| crystal | space group | case | functional | result | measured |
|---|---|---|---|---|---|
| CaMgO₆Pb₂ | R3 | neutral O vacancy | r2SCAN with the RPA's correction | RPA-corrected E_f(V_O) 2.73 eV | - |
| CuMg₂O₄Sc | P3̄m1 | - | r²SCAN | net magnetization 0.00 Bohr magnetons per atom | - |
| KGd(CO3)2 | R-3 | (01-12) surface | r²SCAN | surface energy per unit area 0.39 J/m² | - |
| r-boron nitride | R3m | - | r2SCAN+D4 | enthalpy of formation -1.40 eV atom⁻¹ | formation enthalpy -247.6 kJ/mol (r-BN (rhombohedral), 298 K, derived from measured w-BN to r-BN transformation enthalpy, transformation enthalpy calorimetry) |